CaLaSi₂ (Cmcm, no. 63) | PBEsol | lowest Γ-point phonon frequency excluding acoustic modes (imaginary reported as negative): 106.0 1/cm
Ti₂Ag₃ (P4/nmm, no. 129) | SevenNet-0 (machine-learned potential) | lowest Γ-point phonon frequency excluding acoustic modes (imaginary reported as negative): 48.56 1/cm
Y₆CSe₃S₂ (C2/m, no. 12) | PET-MAD-S 1.6 (machine-learned potential) | lowest Γ-point phonon frequency excluding acoustic modes (imaginary reported as negative): 98.16 1/cm
FePtCu₂ (I-4m2, no. 119) | PBEsol | lowest Γ-point phonon frequency excluding acoustic modes (imaginary reported as negative): 147.4 1/cm